Task: estimate the r2SCAN result for zirconium tantalum oxide (ZrTaO<sub>4</sub>) (space group P2<sub>1</sub>/c) (remark: the magnetic order is undecided).
Answer: maximum local moment m<sub>max</sub> 0.15 Bohr magnetons, μ<sub>0M</sub> 0.08 T, abs(P(E<sub>F</sub>)) 31 % and magnetic energy difference ΔE = E<sub>other</sub> − E<sub>FM</sub> (lowest-energy other order) 2 meV per magnetic atom

Q: What does r2SCAN give for intermetallic Y<sub>2</sub>ThPt (space group Pnma) (remark: the magnetic order is undecided)?
A: The maximum local moment m<sub>max</sub> is 0.08 Bohr magnetons, the μ<sub>0M</sub> is 0.07 T, the abs(P(E<sub>F</sub>)) is 12 % and the magnetic energy difference ΔE = E<sub>other</sub> − E<sub>FM</sub> (lowest-energy other order) is 2.1 meV per magnetic atom.